## the reaction C2H5* → CH3CH* + H* on Ru(10-15)
harmonic transition-state theory on optB88-vdW//rev-vdW-DF2 results
remark: the same calculation in rev-vdW-DF2 missed its lab check on barriers
lg(k_fwd/s⁻¹) at 200 °C: 9.7
lg(k_fwd/s⁻¹) at 300 °C: 10.4
lg(k_fwd/s⁻¹) at 400 °C: 10.9
log10 of the reverse rate coefficient in s⁻¹ per surface site at 300 °C, for unit coverages of the reacting species: 6.8